| crystal | system | theory | remark | In 3d core-level binding energy shift relative to the In average in the defect-free film [eV] |
|---|---|---|---|---|
| reduced-density amorphous InGaZnO₄ (ρ = 4.75 g cm⁻³) | In atom (neighbours O at 2.04, 2.06, 2.13, 2.21 and 2.23 Å; nearest metal Ga at 3.13 Å), undefected host, quenched structure no. 6 | HSE06 ΔSCF on r²SCAN geometries | not checked against measurements; a learned potential made the glass | -0.45 |